DFT results

compound, symmetry, system, method, remark, ΔE_sub [eV]
GaInTe2, -, "Zn(In) defect in a sheet, site fraction 1/9", HSE, doubtful: it includes the strain energy of another functional's geometry, 0.8
Ru2B3, P63/mmc, "Na(Ru) defect, site fraction 1/16", BEEF-vdW, doubtful: it includes the strain energy of another functional's geometry, 5.0
MnSc2S4, I41/amd, "Y(Sc) defect, site fraction 1/8", SevenNet-l3i5 (machine-learned potential), not the ground state, -0.3
Ca5Ge3, I4/mcm, "Sb substituting for Ge (8-fold site), 1 in 12", HSE, -, -1.5
Sn2CoMg6, P-62m, "Cu(Mg) defect (13-fold site), site fraction 1/18", r²SCAN, -, 0.7
MgAl2O4, I41/amd, "W substituting for Mg, 1 in 4", HSE, doubtful: it includes the strain energy of another functional's geometry, 9.5
Ir2Si, Pnma, "Al(Si) defect, site fraction 1/8", HSE, -, -0.3
CdNaSb, P4/nmm, "Hg(Cd) defect, site fraction 1/8", r²SCAN, -, 0.5
AlV3, Pm-3n, "Sn(Al) defect, site fraction 1/8", SevenNet-l3i5 (machine-learned potential), -, 0.1
chromium antimony trisulfide, Pnma, "P(S) defect (next to 2 Cr and 1 Sb), site fraction 1/24", GGA-PBEsol, -, 1.4
alpha-nickel molybdate, C2/m, "Nb(Mo) defect (site 1 of 2), site fraction 1/4", r2SCAN+rVV10, -, -0.9
Sr2CoReO6, P21/c, "F substituting for O (site 1 of 3), 1 in 24", r2SCAN+rVV10, not the ground state; doubtful: it includes the strain energy of another functional's geometry, -0.5
magnesium oxide, Ibam, "F(O) defect (site 1 of 3), site fraction 1/24", GGA-PBEsol, -, 1.2
A15 IrCr3, -, "Sn(Ir) defect, site fraction 1/8", r2SCAN+rVV10+SOC, -, 1.3
HfGe4SiN8, R3m, "C(N) defect (next to 1 Si), site fraction 1/32", vdW-DF2, doubtful: it includes the strain energy of another functional's geometry, 2.7
SnGe11, P31m, "Si(Ge) defect (site 3 of 5), site fraction 1/66", r2SCAN+rVV10+SOC, doubtful: it includes the strain energy of another functional's geometry, 0.1
FeSi-type cobalt monosilicide, -, "W(Co) defect, site fraction 1/16", r2SCAN+rVV10, -, 2.5
In4NP3, Amm2, "Ru(In) defect (next to 4 P), site fraction 1/16", r2SCAN+D3(BJ), doubtful: it includes the strain energy of another functional's geometry, 0.4
cesium tetraiodocadmate, P21/m, "Al(Cd) defect, site fraction 1/4", r²SCAN, -, 1.2
AgLaO, P4/nmm, "Pb(Ag) defect, site fraction 1/8", r²SCAN, doubtful, -0.4
DyCu4Al8, C2/m, "Pd substituting for Cu, 1 in 8", SOGGA, doubtful: it includes the strain energy of another functional's geometry, -1.5
Sc2ZnVO6, P1, "F substituting for O (site 3 of 6), 1 in 18", HSE, -, -1.0
Al6CuLa2Si4, R-3m, "Sr(La) defect, site fraction 1/8", r2SCAN+SOC, doubtful: it includes the strain energy of another functional's geometry, 0.6
Ca3Zn8In3, C2/m, "Ga substituting for In (8-fold site), 1 in 6", r2SCAN+D3(BJ), -, 0.0
AlB6N7, C2, "Ga(B) defect (site 3 of 3), site fraction 1/24", HSE, doubtful: it includes the strain energy of another functional's geometry, 3.4
AlGa3Au4La2, C222, "Pd(Au) defect (site 2 of 3), site fraction 1/12", r²SCAN, -, -0.3
auricupride (Cu3Au), -, "Al(Cu) defect, site fraction 1/24", r²SCAN, -, -0.8
AlCr3Nb2, R-3m, "Cd(Al) defect, site fraction 1/4", r²SCAN, -, 2.5
Co5Fe, P-62m, "Ru(Fe) defect, site fraction 1/6", PET-OMat-S (machine-learned potential), -, 0.4
HgTe, P3221, "Ca substituting for Hg, 1 in 12", BEEF-vdW, -, -2.7
MoTaS2Se2, -, "P(S) defect (next to 2 Mo and 1 Ta) in a sheet, site fraction 1/12", HSE, -, 1.6
Au12Ge, Im-3, "Pd(Au) defect, site fraction 1/24", GGA-PBEsol, -, -0.4